First-principles data

## Y2Ni3PdGa4 [P-4m2, No. 115]
r²SCAN results
resistivity × MFP, worst axis: 25.6 ×10⁻¹⁶ Ω m²